Computed values

## V6AlSn [Pm-3], silicon atom occupying an aluminum lattice site (Si_Al), 1 in 4
PBEsol results
ΔE_sub: -1.51 eV

## Sc4C2SbP [P-6m2], bismuth atom occupying an antimony lattice site (Bi_Sb), 1 in 4
r2SCAN+SOC results
remark: doubtful: it includes the strain energy of another functional's geometry
ΔE_sub: 0.29 eV

## ordered AlP0.5Sb0.5 [I-42d], (110)-oriented surface, 6.2 Å film
LDA results
remark: doubtful: it includes the strain energy of another functional's geometry
surface formation energy: 0.92 J/m2

## MnFe3Co [Imm2]
PBEsol+DMFT results
computed bandgap: 0.00 eV

## LuBiO3 [R3c], (11-20)-oriented surface, 5.9 Å film
HSE06 results
computed bandgap: 4.30 eV

## BaSr2Cu [R-3m]
r²SCAN results
enthalpy of formation: 0.07 eV/atom

## Cu2AlS3 [Cc], Pb substituting for Al, 1 in 6
r²SCAN results
density of states within about 0.4 eV of the Fermi energy: 0.476 states/eV per atom

## CaY2Te3 [Immm]
mBEEF results
density of states within about 0.2 eV of the Fermi energy: 0.446 states/eV per atom

## CuCdGaS3 [Cm], (010)-oriented surface, 3.8 Å film
PBEsol results
IP: 5.30 eV

## La2SeF2Cl2 [R-3m], 2D sheet, 1 layer
vdW-DF2 results
IP: 6.84 eV

## Zr2N2O [I4/mmm], neutral zirconium self-interstitial (Zr_i), 25-atom cell, from the pure elements
HSE06 results
remark: doubtful: it includes the strain energy of another functional's geometry
formation energy: 2.35 eV

## SiO2 [Ibam]
DD-r2SCANH results
computed largest eigenvalue gap in the neighborhood of the Fermi level: 10.24 eV
computed ε(lowest unoccupied) − ε(highest occupied): 10.24 eV
expt.: SiO2 (quartz, P3121): band gap 9.0 eV (approximate)